Simulation summary

| crystal | system | functional | bond length N-N (the shortest at the defect) [Å] | net spin moment [μB] |
|---|---|---|---|---|
| GaN | N_{i}–N_{i} center, charge 0, C1 symmetry | r²SCAN | 1.236 | 0 |